Simulation summary

1. ThSe2Cl2 in C2/m: r²SCAN+rVV10 computed electronic band gap 1.31 eV
2. SrZnAg in P-6m2: optB88-vdW N(E) within ~0.2 eV of EF 0.604 states/eV per atom, average Fermi velocity 6.032 10⁵ m/s
3. Ru3As7P5 in P1: r2SCAN minimum optical phonon frequency ω_min at the Γ point (imaginary modes negative) 125.2 cm-1
4. HfV4W in F-43m, with the lattice vectors of TiV4W: MACE-MPA-0 (machine-learned potential) (remark: without LO-TO splitting) ω_max(Γ) 319 cm-1
5. MgB2GeO6 in R-3, +1.5% biaxial strain in the (11-20) plane: PBEsol ε(0) 9.1
6. Zr4Mo4Al3Ga in Amm2, -1.2% (001) biaxial strain: r2SCAN longest Ga bond length in the first coordination shell 2.870 Å, (001) out-of-plane strain 0.825 %
7. NbRu in P4/nmm: r2SCAN density ρ 10.07 g/cm^3, avg. NN distance rNN 2.616 Å, a-axis length 3.162 Å, lattice parameter c 6.396 Å, mean bond length between the Nb site and its 8 nearest neighbours 2.750 Å
8. Si3Ge2Sn in I-4m2, -3.6% uniaxial strain along [001]: HSE06 computed lowest direct bandgap 0.626 eV, energy difference ΔE with respect to the unstrained lattice 9.804 meV atom⁻¹, axial stress under uniaxial loading (tensile positive) -3.653 GPa